First-principles data

| crystal | space group | case | functional | result |
|---|---|---|---|---|
| monoclinic As2Se3 | P2_1/c | Se_i center, under the most favorable growth conditions for the defect | r²SCAN+rVV10 with HSE06 band edges | formation energy in the +3 charge state with the Fermi level at the valence band maximum 0.72 eV; formation energy in the +2 charge state with the Fermi level at the valence band maximum 0.36 eV; formation energy in the +1 charge state with the Fermi level at the valence band maximum 1.22 eV; formation energy in the 0 charge state with the Fermi level at the valence band maximum 1.11 eV; formation energy in the -1 charge state with the Fermi level at the valence band maximum 3.07 eV; formation energy in the -2 charge state with the Fermi level at the valence band maximum 4.61 eV |
| Ag3P11 | Cm | (20-1) surface, Ag-terminated, with P beneath | r²SCAN | work function 5.16 eV |